Simulation summary

low-density amorphous InGaZnO4 (5.53 g/cm³), O atom (bonded to 1 In, 1 Ga and 2 Zn; 2.68 Å from the defect) at interstitial H (charge -1; as a hydroxyl; nearest metals In at 2.5 Å, Ga at 2.6 Å, In at 2.8 Å, In at 2.8 Å and Zn at 2.9 Å) by HSE06 on r2SCAN geometries (remark: such values missed their lab check; a learned potential made the glass; it may ionize in a larger cell; metals trap two of the electrons, and in HSE06 such forms are almost never as stable as charge +1) → quadrupole coupling C_Q of ¹⁷O 2.21 MHz